Calculated properties

With DFT (LDA), we obtain for rocksalt-structured GaN with 6.25% of its cation sites taken by Mg and 2.08% by W (zero stress, one Ga₄₄Mg₃WN₄₈ special quasirandom structure (SQS)) (remark: the same calculation in r2SCAN+rVV10 missed its lab check) an energy relative to the wurtzite phase of 740.6 meV per formula unit. Calculations on H₃O⁺-assisted hydrolysis of Si(OH)₃–OSiH₃ (a cluster mimicking SiO₂) at the Si–O bond in water (associative pathway, 4 additional explicit waters, etchant concentration 1 mol/L) with PBE0-D3(BJ)/SMD//B3LYP-D4 (remark: this method missed its lab check; probably too high, as the hydronium must stay beside the bond) yield an activation free energy at 25 °C (largest rise from the reactants or any earlier minimum) of 81.3 kJ/mol and a per-bond log10 TST rate (rate in s⁻¹) for 1 M etchant at T = 25 °C of -1.5.